DFT results

alpha-AlF<sub>3</sub>, substitutional Mo on the Al site by G₀W₀@r2SCAN + r2SCAN relaxation energies (remark: less sure for a partly filled d or f shell; an unsure finite-size correction; the carriers may be the host's own; a charge may not be stable; the host's gap may be too narrow; a doubtful quasiparticle; not converged with the cell's size; not checked against measurements) → transition level above valence band (+3/+2) 1.94 eV
gas-phase dissociative ionization e⁻ + SiF3(OEt) → SiF2(OEt)⁺ + F + 2 e⁻ by r2SCAN-D4//ωB97X-D3(BJ) (remark: not checked against measurements) → thermochemical threshold energy at 0 K 14.67 eV
clean (110) surface of molybdenum, Mo(CO)6 adsorbed on a full inhibitor layer of isopropanol (bound by iPrOH → C3H7O* + ½ H2; 3.9 per nm²), 1.54 nm² periodic slab model by rev-vdW-DF2//r2SCAN+rVV10 (remark: not checked against measurements) → molecular adsorption energy (negative if bound) -0.25 eV
Cp adsorbed on Rh(111) precovered with 9.9 O per nm², 1.01 nm² cell by rev-vdW-DF2 (remark: the search may have missed a lower arrangement of the layer) → net Bader charge on the adsorbate 0.14 e, work function change on adsorption -1.14 eV, highest harmonic wavenumber of the adsorbate 3135 cm-1